| crystal | space group | functional | remark | formation energy from the elements [eV per atom] |
|---|---|---|---|---|
| NaCaLaBr6 | P3 | SCAN | doubtful: it includes the strain energy of another functional's geometry | -2.29 |